According to HSE, a hydrogen interstitial in bismuth(III) selenide (space group C2/m, monoclinic) has a charge-state transition level (+/0) referenced to the VBM of 0.84 eV and a charge-state transition level (+/0) under the CBM of 0.00 eV.
At the HSE level, a nitrogen-on-oxygen substitution in ditellurium pentoxide (space group P21, monoclinic) (site 2a at 0.03 0.65 0.1) shows a charge-state transition level (3+/2+) referenced to the VBM of 0.66 eV, a charge-state transition level (3+/2+) under the CBM of 2.50 eV, a charge-state transition level (0/-) referenced to the VBM of 1.60 eV and a charge-state transition level (0/-) under the CBM of 1.56 eV.
At the HSE level, a magnesium-on-indium substitution paired with a titanium-on-indium substitution in c-indium(III) oxide shows a total magnetic moment in charge state +1 of 1 Bohr magnetons and a total magnetic moment in charge state 0 of 0 Bohr magnetons.
At the r²SCAN level, a self-trapped hole (STH) in normal spinel magnesium orthotitanate shows a polaron self-trapping energy of 0.57 eV, a trap level above the valence band edge of 1.58 eV and a lattice distortion energy of 1.01 eV.